hydroxyl-covered (-111) face of monoclinic-phase HfO2 with 2.3 singly coordinated and 2.3 bridging OH species per nm², reaction O-H* + HfCp(NMe2)3 → O-Hf(C5H5)(NMe2)2* + HNMe2 (HfCp(NMe2)3 = (cyclopentadienyl)tris(dimethylamido)hafnium), A = 1.31 nm² per cell by rev-vdW-DF2//r2SCAN+rVV10 (remark: r2SCAN+rVV10 missed its lab check on barriers; a lower path may exist) => activation barrier from the adsorbed state 0.15 eV, apparent activation energy relative to the separated reactants -0.91 eV
bare (110) face of tungsten, reaction [C5H4N]* + Mo(cht)(CO)3 → [C5H4N]Mo(cht)(CO)2* + CO (Mo(cht)(CO)3 = tricarbonyl(cycloheptatriene)molybdenum) at a full inhibitor layer of pyridine (bound by pyridine → C5H4N* + ½ H2; 4.7 per nm²), A = 1.48 nm² per cell by optB88-vdW//r2SCAN+rVV10 (remark: not checked against measurements; a spectator ligand has slipped on or left its metal) => reaction energy from the separated reactants to the adsorbed products 1.83 eV, reaction energy between isolated reactants and isolated products 2.03 eV
α-cristobalite SiO2(101) with 4.9 NH2 per nm², reaction N-H* + Hf(MeCp)2Me(OMe) → N-Hf(MeCp)2Me* + MeOH (Hf(MeCp)2Me(OMe) = methoxo(methyl)bis(methylcyclopentadienyl)hafnium), 1.63 nm² cell by r2SCAN+rVV10 (remark: not checked against measurements; the slab has a lower form; the surface is metastable, as it has a lower form) => reaction energy between isolated reactants and isolated products 0.22 eV
TiN(111), with a full layer of O in the places of the next N, and H on one O in three, H2O adsorbed on a full inhibitor layer of trimethoxy(propyl)silane (bound by Si(nPr)(OMe)3 + H* → SiC5H13O2* + CH4O; 1.8 per nm²), 1.62 nm² cell by transition-state theory on optB88-vdW//r2SCAN+rVV10 (remark: r2SCAN+rVV10 missed its lab check on layers' densities and losses) => activation energy for molecular desorption from the Arrhenius equation at 250 °C 0.60 eV, log10 of the molecular desorption rate constant in s⁻¹ at 150 °C 8.3, log10 of the molecular desorption rate constant in s⁻¹ at 250 °C 9.7, log10 of the molecular desorption rate constant in s⁻¹ at 350 °C 10.6, log10 of the molecular desorption rate constant in s⁻¹ at 450 °C 11.2
bare (111) face of copper, reaction [C7H5O2]* + HfCl4 → Cl* + [C7H5O2]HfCl3* at a full inhibitor layer of benzoic acid (bound by PhCOOH → C7H5O2* + ½ H2; 5.4 per nm²), less one molecule per cell,, at a gas pressure of 10 Pa, in a 1.48 nm² simulation cell by transition-state theory on optB88-vdW//r2SCAN+rVV10 (remark: not checked against measurements; from a constrained structure, not a true saddle; the top may be a constrained point on the way into the layer; with estimated vibrations) => log10 of net reaction events per site per second at 150 °C, disregarding competing reactions -8.1, log10 of net reaction events per site per second at 250 °C, disregarding competing reactions -6.5, log10 of net reaction events per site per second at 350 °C, disregarding competing reactions -5.7
bare (0001) face of ruthenium, dimethylbis(methylcyclopentadienyl)hafnium adsorbed, A = 1.57 nm² per cell by RPBE//r2SCAN+rVV10 (remark: not checked against measurements; the adsorbed molecule has a nearly broken bond) => molecular adsorption energy (negative if bound) 1.00 eV